Calculated properties

* SiCl₄ on Si(111) whose top Si atoms each carry one CH₃, not dissociated, surface concentration 0.87E14 cm-2: RPBE-D3//r²SCAN+rVV10 (remark: not checked against measurements) energy of adsorption, negative when adsorption is favorable -0.30 eV
* free-standing rutile (P42/mnm) GeO₂(100) slab with 4 cation layers, before adsorption: one-shot HSE06 on r²SCAN+rVV10 orbitals and geometries (remark: not checked against measurements) surface energy γ (mean of both faces) 1.0 J m⁻², total energy minus that of the bulk rutile (P42/mnm) phase 412.1 meV per cation
* hexagonal NbSi₂ (niobium disilicide) (space group P6₄22, no. 181), (101̄0)-oriented surface, outer planes as cut: Si/Nb2/Si/Si2 at depths of 0.0/0.8/1.5/2.2 Å: rev-vdW-DF2 (remark: not checked against measurements) work function φ 4.5 eV [observed: NbSi2 (P6222): work function 4.19 eV (298 K)]
* the aqueous equilibrium [Zn(C3H4N2)(H2O)5]²⁺ + C3H4N2 ⇌ [Zn(C3H4N2)2(H2O)4]²⁺ + H2O, ligand, in any protonation state: pyrazole: ωB97M-V/C-PCM//B3LYP-D4 with no outer waters (remark: the same calculation in ωB97M-V/SMD missed its lab check) log10 of the stability constant at 25 °C 2.4